triclinic Ni<sub>2</sub>O<sub>9</sub>V<sub>4</sub> (P-1) by HSE06 => calculated least direct gap 1.85 eV, density 5.22 g/cm³, energy above competing phases 17 meV/atom
orthorhombic potassium tetrafluoroferrate(III) (Cmcm) by r²SCAN+U => largest atomic moment 4.03 μB, magnetisation 0.00 T, lead of parallel spins over the best other order -96 meV per magnetic atom
TaGa (Cmcm) by r2SCAN => formation energy -0.27 eV per atom
6H-Ba<sub>3</sub>Fe<sub>2</sub>O<sub>9</sub>W by r2SCAN => bulk modulus 135 GPa